Task: estimate the r²SCAN result for the (11-23) surface of titanium nitride (Ti3N2) [#167].
Answer: E_surf 2.24 J/m²